Calculated properties

[hybrid DFT (HSE06)] InGaAl2Sb4 in Cm, (010) surface, 6.6 Å film: electron affinity = 4.54 eV
[PET-MAD-S 1.6 (machine-learned potential)] ordered AlP0.5As0.5 in P-4m2, (100) surface, 6.0 Å film: surface energy = 0.96 J/m2
[DFT (r2SCAN)] Ag1 H2 K3 N2 in R3m (remark: doubtful: it includes the strain energy of another functional's geometry): energy of mixing from K2HN and Ag2HN in the R3m structure = 9.603 meV/atom
[PET-OMat-S (machine-learned potential)] palladium nickel silicide (PdNiSi2) in Pmc21: volume = 13.5 Å³/atom
[DFT-PBEsol] indium gallium aluminum oxide (InGa3Al4O12) in R3: hole mass (harmonic mean over directions) = 2.212 m_e
[DFT-PBE] H2 Mg1 Mo1 O5 in P-1, point defect V_Mg^{×}, 36-atom cell: mean outward shift of the defect site's first shell of neighbours = 0.000 Å, largest shift of a host atom = 2.415 Å
[DFT-PBE] hafnium titanium molybdenum silicide (Hf2TiMoSi4) in Pm: lattice constant a = 5.100 Å, lattice constant b = 3.734 Å, lattice constant c = 6.672 Å
[DFT-PBEsol] C1 Ge3 Si3 Sn1 in Cm: volume = 19.7 Å³/atom
[PBE+rVV10L] hafnium cobalt nickel silicide (HfCoNiSi2) in I-4m2, (100) surface, 5.5 Å film: density of states within about 0.2 eV of the Fermi level = 0.974 states/eV per atom
[DFT (LDA)] Mo1 S1 Se7 W3 in P3m1, point defect Se_W^{×} (site 2 of 3), 36-atom cell, from the pure elements (remark: doubtful: it includes the strain energy of another functional's geometry): formation energy = 5.12 eV
[DFT-PBEsol] lanthanum nickel silicide (LaNi2Si) in R-3m, (11-20) surface, 8.0 Å film: surface energy = 1.61 J/m2
[DFT (r2SCAN)] zinc blende BP in F-43m, (110) surface, 14.4 Å film (remark: doubtful: it includes the strain energy of another functional's geometry): surface energy = 2.10 J/m2
[TPSS] sodium platinum hydride (Na2PtH6) in Fm-3m, (110) surface, 5.1 Å film: electron affinity = 1.79 eV
[r²SCAN+rVV10] Al3 As6 B2 Ga1 in Cm: hole mass (harmonic mean over directions) = 0.237 m_e
[SCAN] Ag2 Ge1 La6 S14 Si1 in P3: mean electron effective mass = 0.98 m_e
[DFT-PBE] hafnium zirconium titanium silicide (HfZrTi2Si8) in Cm, point defect Ta_Ti, 1 in 4: substitution energy = 0.86 eV
[rev-vdW-DF2] rock salt InN (remark: doubtful: it includes the strain energy of another functional's geometry): formation energy = 0.17 eV/atom; vs expt.: InN (P63mc): formation enthalpy -4.2 kcal/mol (298 K)
[DFT-PBE] Hf1 S1 Te1 in P63mc: theoretical band gap = 0.00 eV
[PET-OMat-S (machine-learned potential)] potassium molybdenum silver carbide (KMo2AgC2) in P-6m2: bulk modulus = 103 GPa
[DFT-PBEsol] Cu, (001) film, about 11 Å thick, with Ni for the outermost Cu: spin polarisation near the Fermi level = -59.68 %, largest spin moment on one atom = 0.449 μB
[PBE+D3(BJ)] Sb2S3 in Pnma: theoretical band gap = 1.20 eV; vs expt.: band gap 1.7 eV (0 K)
[DFT-PBEsol] calcium palladium arsenide (CaPd2As2) in I4/mmm, (100) surface, 6.4 Å film (remark: doubtful): density of states within about 0.2 eV of the Fermi level = 0.399 states/eV per atom
[r²SCAN+SOC] W-Ru compound WRu in R-3m, (11-20) surface, 8.3 Å film: density of states within about 0.2 eV of the Fermi level = 0.862 states/eV per atom
[DFT-PBE] Li-Ir-Ga compound Li2IrGa in F-43m, (110) surface, 4.2 Å film (remark: doubtful: it includes the strain energy of another functional's geometry): surface energy = 0.94 J/m2